Crystal  Symmetry  Case  Theory  Density of states within about 0.4 eV of the Fermi level [states/eV per atom]
IrTa  Pmma, #51  Ir-site vanadium (site 2 of 2), x_V = 8.33%  vdW-DF-cx  0.761